Formula	System	Functional	Remark	Al 2p3/2 binding energy shift relative to the substrate peak [eV]	Initial-state contribution to the Al 2p3/2 core-level shift relative to the substrate peak [eV]
AlN (0001) face with adsorbed fluorine (F/top-layer Al atomic ratio = 0.75)	Al atom (bonded to 3 C, and to F of the surface) of intact adsorbed AlMe3, adsorbed at a surface density of 1.00 × 10¹⁴ per cm²	r2SCAN ΔSCF on r2SCAN+rVV10 geometries	its lab check passed, but had no case like this; the slab has an unscreened polarization field; the slab's own field lowers the top's lines by roughly 0.55 eV against the substrate's; a bond of the surface opens	0.76	0.20